crystal & symmetry & system & functional & remark & result \\
\hline
tetragonal HfO$_{2}$:Sn (P42/nmc, Sn at 25% of cations) & - & relaxed lattice parameters and positions (zero stress), one Hf$_{24}$Sn$_{8}$O$_{64}$ SQS, no configurational averaging & DFT (PBEsol) & not checked against measurements; the tetragonal cell is distorted, and is tetragonal only on average & average high-frequency dielectric constant ε$_{∞}$ 5.06 \\
a-SiO$_{2}$ & - & one Xe atom, passing through a ring of 9 Si and 9 O at one periodic cell's bottleneck, centred 2.59 Å from the nearest atom of the undisturbed structure, closest contact 2.93 Å between Xe of the gas and O of the glass & transition-state theory on r2SCAN+rVV10 & not checked against measurements; a learned potential made the glass; uncertain by an order of magnitude or more; a real film may be far more permeable & common logarithm of that cell's permeation coefficient in mol/(m s Pa) for a dilute gas at 25 °C -26.4; common logarithm of that cell's permeation coefficient in mol/(m s Pa) for a dilute gas at 200 °C -21.9; common logarithm of that cell's permeation coefficient in mol/(m s Pa) for a dilute gas at 400 °C -19.6; common logarithm of that cell's permeation coefficient in mol/(m s Pa) for a dilute gas at 900 °C -17.3 \\
InGaZnO4 & P2/m & Ag on Ga's site, with its cations ordered, in its lowest form at each charge & hybrid DFT (HSE06) & not checked against measurements & relaxation volume in charge state -1 with the Fermi level at the valence band maximum 8.8 Å3; relaxation volume in charge state -1 with the Fermi level at the conduction band minimum 5.1 Å3 \\
amorphous In-Ga-Zn oxide (In:Ga:Zn = 4:2:3) & - & Zn atom (neighbours O at 1.96, 1.96 and 1.98 Å; H at 1.65 Å; nearest metal Ga at 3.03 Å; 1.65 Å from the defect) at an O vacancy holding one H (charge -1; as H on metal; the missing O was bonded to 1 In, 1 Ga and 1 Zn; nearest metals Ga at 1.4 Å, In at 1.8 Å, Zn at 2.2 Å, In at 3.2 Å and Zn at 3.3 Å) & r2SCAN ΔSCF & not checked against measurements; a learned potential made the glass; it may ionize in a larger cell; metals trap two of the electrons, and in HSE06 such forms are almost never as stable as charge +1; without the cell's charged background, about 0.2 eV higher per unit of positive charge & Zn 2p core-level binding energy shift relative to the Zn average in the defect-free film -0.19 eV \\
EtOH adsorbed on amorphous HfO2 with 6.7 OH per nm² & - & 0.84 intact molecules per nm² & RPA@PBEsol//r2SCAN+rVV10 & not checked against measurements; one small patch, and a learned potential made the glass & E$_{ad}$ (negative values indicate attraction to the surface) -0.91 eV \\
hydroxylated monoclinic ZrO$_{2}$($\bar{1}$11) (4.5 bridging OH per nm²) with adsorbed H$_{2}$Se & - & coverage 0.75 per nm², reacted: split into SeH (on Zr) and H (on O), 1 Se-H bond opened & ωB97M-V//r2SCAN+rVV10 & not checked against measurements; other products may be lower & adsorption energy of the reacted state relative to the gas-phase molecule (negative if exothermic) -1.28 eV \\
3C-SiC & F-43m & Cl on C's site, 3C polytype, charge +2, spin 1/2, about Td symmetry, nucleus: Si with 3 C at 1.82 Å and 1 Cl at 2.31 Å, with the most spin, mean of 4 alike & r2SCAN on HSE06 geometries & the cell is far too small for this state & net spin within the atom's Voronoi cell 0.054 electrons \\
gas-phase reaction WO2Br → WOBr + O & - & - & PBE0-D3(BJ) & not checked against measurements & enthalpy of reaction at 298 K 662.4 kJ/mol; ΔS$_{rxn}$ (298 K, 1 bar) 142 J/(mol K) \\